Calculated properties

CoTi2N2 [P4/nmm] by r2SCAN -> B_0 260 GPa
La4Cu3WO12 [P6_3/mmc] by r2SCAN+U -> B_0 118 GPa
Na2CaMn3Si6O18 [P1] by r2SCAN+U -> B_0 97 GPa
MoReOs6 [P-6m2] by r2SCAN -> B_0 405 GPa
Cu2WS7 [P2_1] by r2SCAN+D4 -> B_0 22 GPa
Cu10ZnAl7Ti2Se20 [I-4] by r2SCAN -> B_0 71 GPa
CdAl2SnAs4 [Pmn21] by r2SCAN+rVV10 -> B_0 67 GPa
Ti6GaC [R-3] by r2SCAN -> B_0 128 GPa